compound  case  method  remark  result
gallium zinc oxide (amorphous, 2 Ga per 1 Zn)  Zn atom (bonded to 4 O; 3.13 Å from the defect) at an O vacancy holding two H (charge +2; as one H on metal and a hydroxyl; the missing O was bonded to 2 Ga and 1 Zn; nearest metals Ga at 1.8 Å, Ga at 1.9 Å, Zn at 3.2 Å, Ga at 3.4 Å and Ga at 3.5 Å)  HSE06 on r2SCAN geometries  such values missed their lab check; a learned potential made the glass  ⁶⁷Zn quadrupole coupling constant (C_Q) -13.9 MHz
amorphous indium gallium zinc oxide with an atomic ratio of In:Ga:Zn = 2:1:3  Zn atom (bonded to 4 O; 3.74 Å from the defect) at interstitial H (charge +1; as a hydroxyl; nearest metals Zn at 2.4 Å, Zn at 2.5 Å, Zn at 2.6 Å, Ga at 2.9 Å and Zn at 3.2 Å)  LAK on r2SCAN geometries  such values missed their lab check; a learned potential made the glass; includes a lasting rearrangement of the glass  ⁶⁷Zn quadrupole coupling constant (C_Q) -22.8 MHz
amorphous In-Ga-Zn oxide (In:Ga:Zn = 1:3:6)  Zn atom (bonded to 4 O; 3.75 Å from the defect) at an O vacancy (charge 0; the missing O was bonded to 2 Ga and 2 Zn; nearest metals Ga at 1.5 Å, Zn at 1.6 Å, Zn at 2.3 Å, Ga at 2.7 Å and Ga at 3.5 Å)  HSE06 on r2SCAN geometries  such values missed their lab check; a learned potential made the glass; the sign means little, as η is near 1  ⁶⁷Zn quadrupole coupling constant (C_Q) 20.8 MHz
amorphous indium gallium zinc oxide with an atomic ratio of In:Ga:Zn = 1:3:2  Zn atom (with a share of the trapped electrons; neighbours O at 1.96, 2.02 and 2.10 Å; nearest metal Zn at 2.48 Å; 1.66 Å from the defect) at an O vacancy with one H 2.6 Å away (charge -1; as H on metal; the missing O was bonded to 1 Ga and 3 Zn; the metals nearest to the vacant site are Ga at 1.5 Å, Zn at 1.7 Å, Zn at 1.8 Å, Zn at 3.0 Å and Ga at 3.3 Å)  HSE06 on r2SCAN geometries  such values missed their lab check; a learned potential made the glass; metals trap two of the electrons, and in HSE06 such forms are almost never as stable as charge +1; the sign means little, as η is near 1  ⁶⁷Zn quadrupole coupling constant (C_Q) 16.0 MHz; asymmetry η_Q of the quadrupole coupling tensor 0.91